| Crystal | Space group | Theory | Result |
|---|---|---|---|
| SrTb2Fe2O7 | P42/mnm | r2SCAN+U | max. spin moment in a sphere (excl. 4f moments) 3.87 μ_B; mean spin-splitting energy over the uppermost 1 eV of the occupied bands 0.005 eV; splitting between spin-up and spin-down bands averaged over the bottom 1 eV of empty states 0.002 eV; ΔE (lowest non-altermagnetic order minus lowest altermagnetic order) 0.0 meV per magnetic atom |
| Er1 Mn2 Si2 | I4/mmm, #139 | r²SCAN | max. spin moment in a sphere (excl. 4f moments) 2.35 μ_B |
| Ba2 O6 Re1 Sm1 | Fm-3m, #225 | r²SCAN | max. spin moment in a sphere (excl. 4f moments) 0.85 μ_B |
| BaEr2CuO5 | Pnma | r2SCAN+U | max. spin moment in a sphere (excl. 4f moments) 0.65 μ_B; ΔE (lowest non-altermagnetic order minus lowest altermagnetic order) -2.9 meV per magnetic atom |
| Ba2ErCu4O8 | Cmmm | r²SCAN | max. spin moment in a sphere (excl. 4f moments) 0.47 μ_B |
| Cr1 Er1 O6 Te1 | P-31c, #163 | r2SCAN+U | max. spin moment in a sphere (excl. 4f moments) 2.43 μ_B |
| orthorhombic NdCrO3 | - | r2SCAN+U | max. spin moment in a sphere (excl. 4f moments) 2.38 μ_B; mean spin-splitting energy over the uppermost 1 eV of the occupied bands 0.017 eV; splitting between spin-up and spin-down bands averaged over the bottom 1 eV of empty states 0.010 eV; ΔE (lowest non-altermagnetic order minus lowest altermagnetic order) 7.2 meV per magnetic atom |
| Ir1 K2 Nd2 O7 | R-3c, #167 | r²SCAN | max. spin moment in a sphere (excl. 4f moments) 1.17 μ_B; ΔE (lowest non-altermagnetic order minus lowest altermagnetic order) -13 meV per magnetic atom |
| O6 Ru1 Sr2 Tb1 | P21/c, #14 | r²SCAN | max. spin moment in a sphere (excl. 4f moments) 1.60 μ_B; mean spin-splitting energy over the uppermost 1 eV of the occupied bands 0.015 eV; splitting between spin-up and spin-down bands averaged over the bottom 1 eV of empty states 0.009 eV; ΔE (lowest non-altermagnetic order minus lowest altermagnetic order) -0.6 meV per magnetic atom |
| Er2 O7 Ru2 | Fd-3m, #227 | r²SCAN | max. spin moment in a sphere (excl. 4f moments) 1.18 μ_B |
| B4 Cr1 Tm1 | Pbam, #55 | r²SCAN | max. spin moment in a sphere (excl. 4f moments) 1.56 μ_B; ΔE (lowest non-altermagnetic order minus lowest altermagnetic order) -188 meV per magnetic atom |
| Cr6 Ge6 Tb1 | Amm2, #38 | r²SCAN | max. spin moment in a sphere (excl. 4f moments) 2.85 μ_B |
| Dy3Fe2Si3 | Cmcm | r²SCAN | max. spin moment in a sphere (excl. 4f moments) 2.40 μ_B; ΔE (lowest non-altermagnetic order minus lowest altermagnetic order) -58 meV per magnetic atom |
| Co3 Ga2 Pr1 | P6/mmm, #191 | r²SCAN | max. spin moment in a sphere (excl. 4f moments) 1.85 μ_B |
| B6 Fe3 Tb4 | C2/m, #12 | r²SCAN | max. spin moment in a sphere (excl. 4f moments) 3.01 μ_B |
| Cr1 Er2 S4 | Pca21, #29 | r²SCAN | max. spin moment in a sphere (excl. 4f moments) 3.42 μ_B; mean spin-splitting energy over the uppermost 1 eV of the occupied bands 0.003 eV; splitting between spin-up and spin-down bands averaged over the bottom 1 eV of empty states 0.007 eV; ΔE (lowest non-altermagnetic order minus lowest altermagnetic order) 0.8 meV per magnetic atom |
| NdMnB4 | Pbam | r²SCAN | max. spin moment in a sphere (excl. 4f moments) 2.55 μ_B; ΔE (lowest non-altermagnetic order minus lowest altermagnetic order) -7.4 meV per magnetic atom |
| Ho1 Mn2 | Fd-3m, #227 | r²SCAN | max. spin moment in a sphere (excl. 4f moments) 3.83 μ_B; ΔE (lowest non-altermagnetic order minus lowest altermagnetic order) -25 meV per magnetic atom |
| Cu2 Ga1 Nd1 O7 Sr2 | Ima2, #46 | r2SCAN+U | max. spin moment in a sphere (excl. 4f moments) 0.60 μ_B; mean spin-splitting energy over the uppermost 1 eV of the occupied bands 0.006 eV; splitting between spin-up and spin-down bands averaged over the bottom 1 eV of empty states 0.001 eV; ΔE (lowest non-altermagnetic order minus lowest altermagnetic order) 0.0 meV per magnetic atom |
| NdCrO4 | I41/amd | r2SCAN+U | max. spin moment in a sphere (excl. 4f moments) 0.75 μ_B |
| Ge6 Mn6 Nd1 | P6/mmm, #191 | r²SCAN | max. spin moment in a sphere (excl. 4f moments) 2.51 μ_B; ΔE (lowest non-altermagnetic order minus lowest altermagnetic order) -125 meV per magnetic atom |